First-principles data

α-aluminum(III) oxide in No. 167, nearest-neighbor Ga_Al–Cuᵢ pair, charge 0, spin 1/2, about C3 symmetry, nucleus: O with 4 Al at 1.81 to 1.99 Å, 4.33 Å from the atom with the most spin, mean of 3 alike; DD-PBE0 on HSE06 geometries (remark: this charge is never the stable one; the sign means little, as η is near 1); ¹⁷O NQCC -2.26 MHz
monoclinic hafnium(IV) oxide, nearest-neighbor Ti_Hf–Zr_Hf pair, charge -2, spin 1, about C1 symmetry, nucleus: O with 3 Hf at 2.10 to 2.19 Å and 1 Ti at 2.25 Å, 2.25 Å from the atom with the most spin; PBEsol on HSE06 geometries (remark: the sign means little, as η is near 1); ¹⁷O NQCC -0.53 MHz